The reaction O-H* + Ru(acac)2(CO)2 → O-Ru(acac)(CO)2* + Hacac (Ru(acac)2(CO)2 = bis(acetylacetonato)dicarbonylruthenium) at a full inhibitor layer of bis(dimethylamino)dimethylsilane (bound by SiMe2(NMe2)2 + H* → SiC4H12N* + C2H7N; 2.1 per nm²) on amorphous SiO₂ with 4.1×10¹⁴ OH/cm² (1.45 nm² periodic slab model) was studied in r2SCAN+rVV10 (remark: not checked against measurements; a structure isn't fully relaxed; one patch of a glass that a learned potential made; the slab has a lower form; the top may be a constrained point on the way into the layer), where its apparent activation energy relative to the separated reactants equals 1.62 eV and its ETS(inhibited) − ETS(uninhibited), each at its best site equals 1.83 eV. Within optB88-vdW//r2SCAN+rVV10, the reaction Hf(NMe2)4 → C8H23HfN4* + H* (by C-H scission; Hf(NMe2)4 = tetrakis(dimethylamido)hafnium) at a full inhibitor layer of benzenethiol (bound by PhSH → C6H5* + S* + ½ H2; 1.9 per nm²) on Ru (0001), bare (1.57 nm² periodic slab model) (remark: not checked against measurements; the inhibitors move aside, over an unknown barrier) is found to have an apparent activation energy relative to the separated reactants of -0.03 eV, a surface reaction barrier starting from the adsorbed state of 0.99 eV, an ETS(inhibited) − ETS(uninhibited), each at its best site of 2.69 eV and an energy of the adsorbed products relative to the separated reactants of -0.66 eV. Within ωB97M-V//r2SCAN+rVV10, the reaction N-H* + HfCl4 → N-HfCl3* + HCl at a full inhibitor layer of butanoic acid (bound by nPrCOOH + NH2* → C4H7O2* + NH3; 4.3 per nm²), less one molecule per cell, on amorphous Si3N4 with 4.3 NH2 and 4.3 NH per nm² (1.16 nm² cell) (remark: not checked against measurements; its edge-sharing tetrahedra may be unusually reactive; one patch of a glass that a learned potential made; the slab has a lower form) is found to have an apparent activation energy relative to the separated reactants of 0.13 eV, a surface reaction barrier starting from the adsorbed state of 1.80 eV, an ETS(inhibited) − ETS(uninhibited), each at its best site of 1.46 eV, an energy of the adsorbed products relative to the separated reactants of -0.61 eV and a ΔE_rxn (separated reactants → separated products) of -0.45 eV. The reaction Ta(NtBu)(NMe2)3 → Ta(NtBu)(NMe2)2* + NMe2* (Ta(NtBu)(NMe2)3 = (tert-butylimido)tris(dimethylamido)tantalum) at a full inhibitor layer of (dimethylamino)trimethylsilane (bound by SiMe3(NMe2) → SiC5H14N* + ½ H2; 2.0 per nm²) on W (110), bare (1.48 nm² periodic slab model) was studied in rev-vdW-DF2//r2SCAN+rVV10 (remark: not checked against measurements; the inhibitors move aside, over an unknown barrier), where its apparent activation energy relative to the separated reactants equals 2.12 eV, its surface reaction barrier starting from the adsorbed state equals 2.75 eV, its ETS(inhibited) − ETS(uninhibited), each at its best site equals 5.83 eV and its energy of the adsorbed products relative to the separated reactants equals 1.68 eV. Within r2SCAN on r2SCAN+rVV10 geometries, the reaction Si-O + HF → Si-F + H-O of one molecule with one Si-O bond in amorphous organosilica (SiCOH) with a quarter of its siloxane linkages replaced by Si-CH₂-Si (represented by Si₃₂C₁₆O₄₈H₃₂) (for one 1.62 Å Si–O bond selected for low transition-state energy, attacked Si coordinated by 3 O and 1 C, leaving O by 2 Si, Si–O–Si angle 127°) (remark: barely checked against measurements; the glass is a bond-switching model; probably about 0.2 eV too low, to judge by coupled cluster on molecules; the attacked bond doesn't fully break) is found to have a transition-state energy relative to the gas-phase molecule and pristine glass of 0.58 eV and an activation energy Ea from the lowest-energy pre-reaction state at the bond of 1.05 eV. Within r2SCAN on r2SCAN+rVV10 geometries, the reaction Si-H + HF → Si-F + H2 of one molecule with one Si-H bond in hydrogenated amorphous silicon carbide (SiC:H) with 42% H (modelled as Si40C44H60) (at one 1.5 Å bond picked for a low product, with the attacked Si bonded to 1 H and 3 C, and the leaving H to 1 Si) (remark: barely checked against measurements; the glass is a bond-switching model; probably about 0.2 eV too low, to judge by coupled cluster on molecules) is found to have a transition-state energy relative to the gas-phase molecule and pristine glass of 1.18 eV and an activation energy Ea from the lowest-energy pre-reaction state at the bond of 1.49 eV. The reaction HfCl4 → HfCl3* + Cl* at a full inhibitor layer of butyl(dimethylamino)dimethylsilane (bound by SiMe2(nBu)(NMe2) → SiC8H20N* + ½ H2; 1.3 per nm²) on Cu (111), bare (1.48 nm² periodic slab model) was studied in rev-vdW-DF2//r2SCAN+rVV10 (remark: not checked against measurements; the top may be a constrained point on the way into the layer), where its apparent activation energy relative to the separated reactants equals -0.42 eV and its ETS(inhibited) − ETS(uninhibited), each at its best site equals 0.22 eV. The reaction Si-Si + H2 → Si-H + H-Si of one molecule with one Si-Si bond in a-Si:H with 10 at.% H (H₁₂Si₁₀₈ model) (on average for 3 bonds taken as representative) was studied in PBE0-D3(BJ) on r2SCAN+rVV10 geometries (remark: barely checked against measurements; a learned potential made the glass; some cells of the glass have a lower form; probably about 0.2 eV too low, to judge by coupled cluster on molecules), where its transition-state energy relative to the gas-phase molecule and pristine glass equals 2.04 eV. Within r2SCAN+rVV10, the reaction [C4H7O]* + Ru(chd)(CO)3 → [C4H7O]Ru(chd)(CO)2* + CO (Ru(chd)(CO)3 = tricarbonyl(1,3-cyclohexadiene)ruthenium) at a full inhibitor layer of butanal (bound by butanal → C4H7O* + ½ H2; 5.6 per nm²) on clean TiN (100) facet (1.78 nm² periodic slab model) (remark: not checked against measurements; from a constrained structure, not a true saddle) is found to have an apparent activation energy relative to the separated reactants of 4.26 eV. Within optB88-vdW//r2SCAN+rVV10, the reaction [C2H3O2]* + Hf(NMe2)4 → NMe2* + [C2H3O2]Hf(NMe2)3* (Hf(NMe2)4 = tetrakis(dimethylamido)hafnium) at a full inhibitor layer of acetic acid (bound by AcOH → C2H3O2* + ½ H2; 6.8 per nm²), less one molecule per cell, on Co (0001), bare (1.47 nm² periodic slab model) (remark: not checked against measurements; from a constrained structure, not a true saddle; the true top may be higher) is found to have an apparent activation energy relative to the separated reactants of 0.96 eV and a surface reaction barrier starting from the adsorbed state of 1.95 eV. Within rev-vdW-DF2 on r2SCAN+rVV10 geometries, the reaction Si-O + HF → Si-F + H-O of one molecule with one Si-O bond in Si₄₀O₇₀ model of amorphous SiOₓ with x = 1.75 (attack on Si bonded to 3 O and 1 Si, at one 1.65 Å bond chosen for a low-energy TS, the leaving O linking 2 Si at 135°) (remark: barely checked against measurements; the glass is a bond-switching model; probably about 0.2 eV too low, to judge by coupled cluster on molecules) is found to have a transition-state energy relative to the gas-phase molecule and pristine glass of 0.21 eV and an activation energy Ea from the lowest-energy pre-reaction state at the bond of 0.60 eV. The reaction O-H* + Hf(MeCp)2Me(OMe) → O-Hf(MeCp)2Me* + MeOH (Hf(MeCp)2Me(OMe) = methoxo(methyl)bis(methylcyclopentadienyl)hafnium) at a full inhibitor layer of butanethiol (bound by BuSH + OH* → C4H9S* + H2O; 3.3 per nm²) on amorphous HfO₂ with 6.7×10¹⁴ OH/cm² (1.19 nm² periodic slab model) was studied in rev-vdW-DF2//r2SCAN+rVV10 (remark: not checked against measurements; a surface atom is drawn up, over an unknown barrier; an unconfirmed saddle; one patch of a glass that a learned potential made), where its apparent activation energy relative to the separated reactants equals 0.91 eV, its surface reaction barrier starting from the adsorbed state equals 1.83 eV and its ETS(inhibited) − ETS(uninhibited), each at its best site equals 1.40 eV.